Formula & Symmetry & Case & Method & Remark & Result \\
\hline
FeCo2NiB2 & Cm, #8 & +2% biaxial strain in the (010) plane & PET-OMat-S (machine-learned potential) & - & ΔE vs. the undeformed cell 8.878 meV per atom; average in-plane normal stress (+ tensile, − compressive) 7.877 GPa \\
LaCu2Sn2 & P4/nmm, #129 & +3% uniaxial strain along [001] & r2SCAN meta-GGA & - & ΔE vs. the undeformed cell 4.539 meV per atom; σ (uniaxial, tension positive) 2.418 GPa \\
ordered W0.5Mo0.5O3 & - & two-dimensional (2D) nanosheet, +0.8% biaxial strain in its plane & PET-OMat-S (machine-learned potential) & - & ΔE vs. the undeformed cell 1.675 meV per atom; mean normal membrane stress (tension positive) 1.827 N/m \\
W3Mo4 & R3m, #160 & +0.75% uniaxial strain along [0001] & EAM (force field) & - & ΔE vs. the undeformed cell 0.925 meV per atom; σ (uniaxial, tension positive) 2.476 GPa \\
CdZnIn4O8 & F-43m, #216 & +2% biaxial strain in the (110) plane, other dimensions held & DFT (PBEsol) & - & ΔE vs. the undeformed cell 9.127 meV per atom; average in-plane normal stress (+ tensile, − compressive) 6.005 GPa \\
ordered Sn0.5Ge0.5 & F-43m, #216 & -0.5% uniaxial strain along [111] & GFN1-xTB (tight binding) & - & ΔE vs. the undeformed cell 0.138 meV per atom; σ (uniaxial, tension positive) -0.333 GPa \\
Hf2Ti2C3N & R-3m, #166 & -1% biaxial strain in the (0001) plane & PET-OMat-S (machine-learned potential) & - & ΔE vs. the undeformed cell 3.708 meV per atom; average in-plane normal stress (+ tensile, − compressive) -5.354 GPa \\
MnFeNi6 & P4/mmm, #123 & +0.8% biaxial strain in the (001) plane & MACE-MPA-0 (machine-learned potential) & - & ΔE vs. the undeformed cell 1.268 meV per atom; average in-plane normal stress (+ tensile, − compressive) 2.200 GPa \\
Ti2TaNb3N6 & Cm, #8 & -2.4% biaxial strain in the (100) plane & PET-OMat-S (machine-learned potential) & - & ΔE vs. the undeformed cell 24.85 meV per atom; average in-plane normal stress (+ tensile, − compressive) -16.49 GPa \\
hexagonal tungsten carbide & - & -1% biaxial strain in the (0001) plane & PET-OMat-S (machine-learned potential) & - & ΔE vs. the undeformed cell 5.582 meV per atom; average in-plane normal stress (+ tensile, − compressive) -8.622 GPa \\
VPbS2 & P63/mmc, #194 & -3% biaxial strain in the (11-20) plane, other dimensions held & PET-MAD-S 1.6 (machine-learned potential) & - & ΔE vs. the undeformed cell 20.75 meV per atom; average in-plane normal stress (+ tensile, − compressive) -5.813 GPa \\
ordered Hf0.5Ti0.5O2 & Pc, #7 & +1% uniaxial strain along [100], other dimensions held & MACE-MPA-0+D3(BJ) (machine-learned potential) & - & ΔE vs. the undeformed cell 1.229 meV per atom; σ (uniaxial, tension positive) 3.595 GPa \\
silicon dioxide & C2/c, #15 & -2.25% biaxial strain in the (001) plane & Vashishta (force field) & - & ΔE vs. the undeformed cell 3.145 meV per atom; average in-plane normal stress (+ tensile, − compressive) -1.615 GPa \\
TaNbO5 & P2/m, #10 & -1.5% biaxial strain in the (100) plane, other dimensions held & DFT (PBEsol) & - & ΔE vs. the undeformed cell 2.559 meV per atom; average in-plane normal stress (+ tensile, − compressive) -1.255 GPa \\
magnesium tin nitride & R3m, #160 & +1% biaxial strain in the (11-20) plane & PET-MAD-S 1.6 (machine-learned potential) & - & ΔE vs. the undeformed cell 2.070 meV per atom; average in-plane normal stress (+ tensile, − compressive) 2.451 GPa \\
ordered Zr0.25Ti0.75O2 & P-4m2, #115 & -3.6% biaxial strain in the (110) plane & DFT (PBE) & - & ΔE vs. the undeformed cell 21.25 meV per atom; average in-plane normal stress (+ tensile, − compressive) -7.533 GPa \\
SnGeSeTe & Pmm2 & +1.5% biaxial strain in the (001) plane & DFT (PBE) & - & ΔE vs. the undeformed cell 3.414 meV per atom; average in-plane normal stress (+ tensile, − compressive) 1.228 GPa \\
RuIr2NbO8 & Cmm2 & -0.5% biaxial strain in the (001) plane & SevenNet-l3i5 (machine-learned potential) & - & ΔE vs. the undeformed cell 0.434 meV per atom; average in-plane normal stress (+ tensile, − compressive) -1.259 GPa \\
TaWS2Se2 & - & two-dimensional (2D) nanosheet, +1.6% uniaxial strain in its plane, at right angles to a shortest lattice vector, other dimensions held & PET-OMat-S (machine-learned potential) & - & ΔE vs. the undeformed cell 2.422 meV per atom; 2D uniaxial stress σ (positive in tension) 1.511 N/m \\
ordered Ga0.4Al0.6As & I-4m2, #119 & +1.6% biaxial strain in the (001) plane, other dimensions held & GFN1-xTB (tight binding) & - & ΔE vs. the undeformed cell 4.734 meV per atom; average in-plane normal stress (+ tensile, − compressive) 2.007 GPa \\
sodium bisulphate & P21/c, #14 & +3.6% shear strain between [100] and [010] & DFT (PBE) & - & ΔE vs. the undeformed cell 0.886 meV per atom; τ 0.618 GPa \\
2H-WSe2 & P63/mmc & -2.25% biaxial strain in the (0001) plane & PBE+D3(BJ) & - & ΔE vs. the undeformed cell 15.61 meV per atom; average in-plane normal stress (+ tensile, − compressive) -5.745 GPa \\
CaF2-type cobalt disilicide & - & +2.4% biaxial strain in the (001) plane, other dimensions held & CHGNet 0.3.0 (machine-learned potential) & - & ΔE vs. the undeformed cell 16.49 meV per atom; average in-plane normal stress (+ tensile, − compressive) 7.915 GPa \\
Pt3PdGe2Si2 & Pm & -1.6% uniaxial strain along [100] & PET-OMAD-S (machine-learned potential) & - & ΔE vs. the undeformed cell 1.431 meV per atom; σ (uniaxial, tension positive) -1.782 GPa \\
Ga4N3As & P3m1, #156 & -3% uniaxial strain along [1-100] & GFN1-xTB (tight binding) & - & ΔE vs. the undeformed cell 4.707 meV per atom; σ (uniaxial, tension positive) -3.270 GPa \\
cadmium telluride & - & +1% uniaxial strain along [111] & MACE-MPA-0+D3(BJ) (machine-learned potential) & - & ΔE vs. the undeformed cell 0.500 meV per atom; σ (uniaxial, tension positive) 0.455 GPa \\
InGaTe2 & P-6m2 & +1.6% biaxial strain in the (0001) plane, other dimensions held & PBE+D3(BJ) & - & ΔE vs. the undeformed cell 3.460 meV per atom; average in-plane normal stress (+ tensile, − compressive) 1.163 GPa \\
NiO & Fm-3m & +2% biaxial strain in the (001) plane & r2SCAN meta-GGA & not the ground state; doubtful & ΔE vs. the undeformed cell 8.732 meV per atom; average in-plane normal stress (+ tensile, − compressive) 7.504 GPa \\
sulphur & P3121, #152 & +2.25% biaxial strain in the (0001) plane, other dimensions held & PBE+D3(BJ) & - & ΔE vs. the undeformed cell 1.016 meV per atom; average in-plane normal stress (+ tensile, − compressive) 0.371 GPa \\
soda ash & C2/m, #12 & +3% biaxial strain in the (010) plane & DFT (PBE) & - & ΔE vs. the undeformed cell 3.988 meV per atom; average in-plane normal stress (+ tensile, − compressive) 1.909 GPa \\
titanium mononitride & - & +1.5% biaxial strain in the (001) plane, other dimensions held & MEAM (force field) & - & ΔE vs. the undeformed cell 9.633 meV per atom; average in-plane normal stress (+ tensile, − compressive) 10.27 GPa \\
Au3Cu & Pm-3m & +0.5% biaxial strain in the (001) plane & PET-OMat-S (machine-learned potential) & - & ΔE vs. the undeformed cell 0.147 meV per atom; average in-plane normal stress (+ tensile, − compressive) 0.302 GPa \\